First-principles data

With RPBE, we obtain for O₂ adsorbed on the clean Pd(111) surface (molecular adsorption, coverage 0.95 nm⁻²) a shortest bond length between an O atom of the adsorbate and an Pd atom of the surface of 2.04 Å.